Calculated properties

crystal & space group & theory & remark & result \\
\hline
NaHgSbSe4 & I-4, No. 82 & HSE06 hybrid DFT & doubtful & hole effective mass (harmonic mean over directions) 1.346 m0 \\
CaHgBr2 & R-3m & r2SCAN meta-GGA & - & hole effective mass (harmonic mean over directions) 1.715 m0 \\
Mg2LaZnP3 (magnesium lanthanum zinc phosphide) & P6_3/mmc, No. 194 & WC & - & hole effective mass (harmonic mean over directions) 0.256 m0 \\
KAgZn3S3O & Cm, No. 8 & r2SCAN meta-GGA & doubtful & hole effective mass (harmonic mean over directions) 1.096 m0 \\
AgScGeO4 & I-4, No. 82 & DFT (PBEsol) & - & hole effective mass (harmonic mean over directions) 4.248 m0; G_Hill 12.81 GPa; Hill Young's modulus E_H 36.00 GPa; single-crystal elastic constant C11 78.64 GPa; single-crystal elastic constant C12 52.22 GPa \\
Ba2Sn3O8 (barium tin oxide) & C2/m, No. 12 & DFT (PBEsol) & - & hole effective mass (harmonic mean over directions) 2.098 m0; G_Hill 35.86 GPa; Hill Young's modulus E_H 96.39 GPa; Voigt-Reuss-Hill Poisson ratio ν_VRH 0.344; longitudinal wave velocity of the polycrystalline aggregate 4.999 km s⁻¹ \\
Li3F2Cl & P-3m1, No. 164 & MS1 & doubtful & hole effective mass (harmonic mean over directions) 0.862 m0 \\
ScInCdSe3 (scandium indium cadmium selenide) & Cmcm, No. 63 & r2SCAN meta-GGA & doubtful: this method may have relaxed the cell to another structure than the given one & hole effective mass (harmonic mean over directions) 0.781 m0; G_Hill 13.82 GPa; Hill Young's modulus E_H 34.67 GPa \\
ordered BeCl1.5I0.5 & Cm, No. 8 & r2SCAN+D3(BJ) & doubtful & hole effective mass (harmonic mean over directions) 3.963 m0 \\
CsNbCl6 (cesium niobium chloride) & R-3m, No. 166 & SCAN+rVV10 & doubtful & hole effective mass (harmonic mean over directions) 1.975 m0 \\
NaHgSbS4 & I-4, No. 82 & r2SCAN meta-GGA & - & hole effective mass (harmonic mean over directions) 1.810 m0 \\
Sc2Te3 & R-3c & MVS & - & hole effective mass (harmonic mean over directions) 0.218 m0 \\
BaCa2PAs & P4mm & DFT (PBEsol) & doubtful & hole effective mass (harmonic mean over directions) 0.488 m0 \\
Ba6Se3TeS2 & C2/m & WC & - & hole effective mass (harmonic mean over directions) 0.427 m0 \\
Hg2SiS4 & I-42m, No. 121 & r2SCAN meta-GGA & - & hole effective mass (harmonic mean over directions) 0.716 m0 \\
Li3CuCl4 (lithium copper chloride) & I-42m, No. 121 & mBEEF & doubtful & hole effective mass (harmonic mean over directions) 7.573 m0 \\
In3ScO6 & R-3 & DFT (PBEsol) & - & hole effective mass (harmonic mean over directions) 2.115 m0; G_Hill 60.18 GPa; Hill Young's modulus E_H 160.5 GPa; single-crystal elastic constant C11 253.7 GPa; single-crystal elastic constant C12 118.7 GPa \\
B4P2AsSb & P-4m2 & DFT (PBEsol) & - & hole effective mass (harmonic mean over directions) 0.249 m0; G_Hill 126.0 GPa; Hill Young's modulus E_H 292.2 GPa; single-crystal elastic constant C11 329.4 GPa; single-crystal elastic constant C12 25.00 GPa \\
Y2SSeH2 & P-3m1, No. 164 & DFT (PBEsol) & - & hole effective mass (harmonic mean over directions) 0.204 m0; G_Hill 72.89 GPa; Hill Young's modulus E_H 173.6 GPa; single-crystal elastic constant C11 194.7 GPa; single-crystal elastic constant C12 50.18 GPa \\
ZnCdHgAsI3 & Pm, No. 6 & r2SCAN+D3(BJ) & - & hole effective mass (harmonic mean over directions) 0.399 m0 \\
AgCd2AlS4 (silver cadmium aluminum sulfide) & I-42m, No. 121 & HSE06 hybrid DFT & doubtful & hole effective mass (harmonic mean over directions) 1.264 m0 \\
In4BAs3Sb2 & Cm, No. 8 & HSE06 hybrid DFT & doubtful: the gap is so narrow that the bands may be inverted & hole effective mass (harmonic mean over directions) 0.055 m0 \\
ordered AlP0.25As0.25Sb0.5 & I-4, No. 82 & r2SCAN meta-GGA & - & hole effective mass (harmonic mean over directions) 0.301 m0 \\
Sc2CS & I-42d, No. 122 & OFR2 & - & hole effective mass (harmonic mean over directions) 0.557 m0 \\
ordered Sr0.5Ca0.5MoO4 & I-4, No. 82 & DFT (PBEsol) & doubtful & hole effective mass (harmonic mean over directions) 2.266 m0 \\
CaSn2Pb2S5 & Imm2 & r2SCAN meta-GGA & - & hole effective mass (harmonic mean over directions) 0.235 m0 \\
Ga3BN2P2 & P-4m2, No. 115 & BEEF-vdW & doubtful: the gap is so narrow that the bands may be inverted & hole effective mass (harmonic mean over directions) 0.218 m0 \\
BaSbO3 & R-3, No. 148 & SCAN & doubtful & hole effective mass (harmonic mean over directions) 0.659 m0 \\
CdZn2STe2 & I-4m2, No. 119 & TASK & - & hole effective mass (harmonic mean over directions) 0.315 m0 \\
AgScGeS4 & I-4, No. 82 & DFT (PBEsol) & - & hole effective mass (harmonic mean over directions) 1.793 m0; G_Hill 7.77 GPa; Hill Young's modulus E_H 21.38 GPa; single-crystal elastic constant C11 36.69 GPa; single-crystal elastic constant C12 18.66 GPa \\
Si3CN4 & Pm, No. 6 & r2SCAN meta-GGA & - & hole effective mass (harmonic mean over directions) 0.609 m0; highest zone-center phonon frequency of the computed cell 1101 1/cm; ΔH_mix relative to CN (Pnnm) and SiN (Pnnm) 178.9 meV per atom \\
ZnSnO3 (zinc tin oxide) & C2/m, No. 12 & DFT (PBEsol) & doubtful & hole effective mass (harmonic mean over directions) 2.858 m0 \\